We ran DFT (r2SCAN) on vacancy-mediated Cu diffusion in Al₃Ni₂ (P-3m1) (replacing aluminum, with an aluminum-site vacancy as its partner) (remark: in the lowest pair an atom of Ni has filled the Al vacancy and left its own site empty) and found that its Bader charge on Cu in the most stable configuration is -0.55 e, its magnetic moment of the copper atom in the minimum-energy configuration is 0 μB, its relaxation volume Ω_rel of the lowest-energy state is -10.3 Å3, its shortest Cu–Ni interatomic distance in the most stable configuration is 2.46 Å and its shortest Cu–Al interatomic distance in the most stable configuration is 2.60 Å.